First-principles data

crystal & case & method & remark & smallest bond length between O of the adsorbate and Mo of the surface [Å] \\
\hline
incoming O atom adsorbed on Mo(321) with 18.9 O per nm² already on the surface & 1.11 nm² cell & rev-vdW-DF2 & the surface itself rearranges; the layer rearranges into a higher form than its reference, and a lower one may exist; an adsorbed state may be short-lived; the layer has a lower arrangement that the search missed; may include a further rebuilding of the surface & 1.99 \\